Calculated properties

HgSe (P3221), -0.75% uniaxial strain along [1-100] | SCAN0 | computed energy band gap 2.91 eV; vs expt.: unstrained HgSe (F-43m): band gap 0.0 eV (zero-gap material)